HSE06 gives Cu5SnSb (P4/mmm) (remark: doubtful: it relaxed to a cell whose proportions differ from the given one's by over 8%) a density of states within about 0.2 eV of the Fermi level of 0.247 states/eV per atom.

r²SCAN+SOC gives tetragonal HfAg₂ (No. 129) (pressurized to 7.5 GPa) a density of states within about 0.2 eV of the Fermi level of 0.327 states/eV per atom.

PBEsol gives HfZrIn (P4/nmm) a density of states within about 0.2 eV of the Fermi level of 0.917 states/eV per atom.

SCAN predicts that tetragonal Sc₂AuIn (No. 123) has a density of states within about 0.2 eV of the Fermi level of 0.611 states/eV per atom.

LDA predicts that rhombohedral BaIrNiCu (No. 160) (biaxially strained by +0.8% in the (0001) plane) has a density of states within about 0.2 eV of the Fermi level of 0.771 states/eV per atom, an energy relative to the unstrained cell of 2.534 meV/atom and a mean in-plane stress, positive in tension of 2.523 GPa.

TM predicts that orthorhombic Ti₄C₃N (No. 65) has a density of states within about 0.2 eV of the Fermi level of 0.222 states/eV per atom.

r²SCAN+D4 gives hexagonal BaLaCu₄ (No. 191) (remark: doubtful) a density of states within about 0.2 eV of the Fermi level of 0.562 states/eV per atom.

LDA gives L21-TiNi₂Al a density of states within about 0.2 eV of the Fermi level of 0.846 states/eV per atom and a mean Fermi velocity of 2.883 10⁵ m/s.

r²SCAN+rVV10 gives InGa3N3Sb (Pm) (remark: doubtful) a density of states within about 0.2 eV of the Fermi level of 0.152 states/eV per atom.

r²SCAN+rVV10 predicts that LaNiAl4Ge2 (R-3m) (-1% biaxial strain in the (0001) plane) has a density of states within about 0.2 eV of the Fermi level of 0.193 states/eV per atom, an energy relative to the unstrained cell of 2.400 meV/atom and a mean in-plane stress, positive in tension of -2.073 GPa.

rVV10 predicts that Ca2HgNSb (P4/mmm) has a density of states within about 0.2 eV of the Fermi level of 0.321 states/eV per atom.

MVS predicts that cubic FeNbF₆ (No. 225) has a density of states within about 0.2 eV of the Fermi level of 0.609 states/eV per atom, a spin polarisation near the Fermi level of -100 % and a largest spin moment on one atom of 3.805 μB.